rev-vdW-DF2 gives SiH2Cl on EtCp-covered Co/Si-terminated CoSi(100) (1.9 EtCp per nm²) (supercell area of 1.56 nm²) a shortest bond from adsorbate Si to surface Co of 2.23 Å, a shortest bond from adsorbate Si to surface Si of 2.58 Å, a shortest bond from adsorbate H to surface Co of 1.58 Å, a shortest bond from adsorbate Cl to surface Co of 2.44 Å, a longest Si-H bond length within the adsorbate of 1.82 Å and a Si-Cl bond length within the adsorbate of 2.28 Å.